crystal, space group, functional, incompressibility [GPa]
BaPbP, P4/nmm, r2SCAN meta-GGA, 37